Crystal  Case  Functional  Remark  Result
H-terminated Si(111) with one H per top-layer Si atom  etch step (*Si)GeCl3 + Cl(g) → *Si• + GeCl4(g) (Cl• breaking the last Ge-Si back bond, from the Ge side), 1.15 nm² supercell  HSE06-D3(BJ)//r²SCAN+rVV10 with a ωB97M-V cluster correction  not checked against measurements; its electronic state is in doubt; without the halogen atom's spin-orbit coupling  ΔE from separated reactants to adsorbed products, prior to desorption -1.14 eV
reaction Zr(CH3)* → Zr* + CH3* on Si-terminated ZrSi2(021) (axes c < a < b)  -  r²SCAN+rVV10//rev-vdW-DF2  this method puts whole depositions too far uphill  reaction energy for separately adsorbed reactants and products -0.53 eV
C2H2* dissociation to CHC* + H* at the (10-15) surface of ruthenium  -  rev-vdW-DF2  not checked against measurements  reaction energy for separately adsorbed reactants and products -0.53 eV
COOH* dissociation to COH* + O* at the (111) surface of rhodium  -  rev-vdW-DF2  not checked against measurements  reaction energy for separately adsorbed reactants and products -0.10 eV
H transfer from H2O* to iPr-amd* to form HiPr-amd* and OH* on Cu(111)  HiPr-amd: N,N'-diisopropylacetamidine, iPr-amd: N,N'-diisopropylacetamidinate  optB88-vdW//rev-vdW-DF2  not checked against measurements  reaction energy for separately adsorbed reactants and products -0.21 eV
H loss from cyclo[C(CH2CH3)CH2CH2CH2CH2]* to the surface, giving cyclo[C(CH2CH3)CH2CH2CH2CH]* + H*, on Al/Ir-terminated IrAl(110)  -  RPBE//rev-vdW-DF2  not checked against measurements  reaction energy for separately adsorbed reactants and products -0.69 eV
reaction CoCp(CO)* → Co(Cp)* + CO* on Al/Co-terminated CoAl(110)  -  r²SCAN+rVV10//rev-vdW-DF2  this method puts whole depositions too far uphill; the energy of spin polarization is rev-vdW-DF2's; the slab's lower magnetic state isn't used  reaction energy for separately adsorbed reactants and products -0.21 eV
AlBr2I(ads) → AlBr2(ads) + I(ads) on Al-terminated γ-TiAl(110)  -  rev-vdW-DF2  this method puts whole depositions too far uphill  reaction energy for separately adsorbed reactants and products -0.02 eV
clean InAs(001) with the c(4×4)β reconstruction  reaction 2 As (top layer) → As2(g) + a dimer vacancy (desorption of a group V dimer) at the two atoms of one dimer (bare As and bare As), dimer at the centre of its block, simulation cell of 1.48 nm²  rev-vdW-DF2//r²SCAN+rVV10  not checked against measurements; for the first to leave a perfect terrace  net reaction energy to the desorbed, separated products 3.54 eV
elementary step CNH(ads) → NH(ads) + C(ads) on tetragonal MoSi2(112) with Si termination  -  optB88-vdW//rev-vdW-DF2  not checked against measurements; the surface itself rearranges  reaction energy for separately adsorbed reactants and products -0.34 eV
Al(C2H5)Cl* dissociation into AlCl* and C2H5* on the Al/Ni-terminated NiAl(110) surface  -  RPBE//rev-vdW-DF2  this method puts whole depositions too far uphill  reaction energy for separately adsorbed reactants and products 0.55 eV
a-Al2O3 with an OH site density of 7.2 sites/nm²  reaction O-H* + Ru(dmbd)(CO)3 → O-Ru(CO)3(dmbd·H)* (Ru(dmbd)(CO)3 = tricarbonyl(2,3-dimethylbutadiene)ruthenium), surface cell area 1.11 nm²  r²SCAN+rVV10  not checked against measurements; one patch of a glass that a learned potential made; the slab has a lower form  E(adsorbed products) − E(separated reactants) -0.33 eV
formation of CH3NC* and H* from adsorbed CH3NCH on (010)-oriented ScSi with Sc/Si surface termination (Miller indices for c < a < b)  -  RPBE//rev-vdW-DF2  not checked against measurements  reaction energy for separately adsorbed reactants and products -0.05 eV
reaction Mo((CH3)3CN)2(N(CH3)2)* → Mo((CH3)3CN)(N(CH3)2)* + (CH3)3CN* on Mo(321)  -  RPBE//rev-vdW-DF2  this method puts whole depositions too far uphill; a ligand is bound by another atom than usual  reaction energy for separately adsorbed reactants and products -1.18 eV
reaction Ti(N(CH3)2)CpN* → TiCpN* + N(CH3)2* on N/Ti-terminated TiN(100)  -  optB88-vdW//rev-vdW-DF2  this method puts whole depositions too far uphill  reaction energy for separately adsorbed reactants and products 1.35 eV
a-SiO2 with an OH site density of 4.1 sites/nm²  reaction O-H* + Ru(tmm)(CO)3 → O-Ru(CO)3(tmm·H)* (Ru(tmm)(CO)3 = tricarbonyl(trimethylenemethane)ruthenium) at a full inhibitor layer of CF3COOH (bound by CF3COOH + OH* → C2O2F3* + H2O; 3.4 per nm²), surface cell area 1.45 nm²  r²SCAN+rVV10  not checked against measurements; one patch of a glass that a learned potential made; the slab has a lower form  E(adsorbed products) − E(separated reactants) 0.87 eV